First-principles data

1. Ag2Cu2Al in R3m, +0.8% biaxial strain in the (0001) plane: PET-OMAD-S (machine-learned potential) ΔE vs. the undeformed cell 1.137 meV atom⁻¹, average in-plane normal stress (+ tensile, − compressive) 1.581 GPa
2. BiO₆Sr₂Ta in Amm2, -2% (010) biaxial strain: PBEsol ΔE vs. the undeformed cell 3.953 meV atom⁻¹, average in-plane normal stress (+ tensile, − compressive) -1.748 GPa
3. ordered Mg₀.₇₅Cd₀.₂₅O in Pm-3m, -1% (001) biaxial strain: PET-OMAD-S (machine-learned potential) ΔE vs. the undeformed cell 1.915 meV atom⁻¹, average in-plane normal stress (+ tensile, − compressive) -2.937 GPa
4. TiMo2Ni9 in R3m, +0.5% uniaxial strain along [0001]: EAM (force field) ΔE vs. the undeformed cell 0.235 meV atom⁻¹, tension-positive uniaxial stress 1.201 GPa